NaCuTe in P63/mmc | r2SCAN+rVV10 (remark: without LO-TO splitting) | ω_max(Γ) 197 1/cm
Ti4B4CN in R-3m | r2SCAN | formation energy per atom -1.21 eV atom⁻¹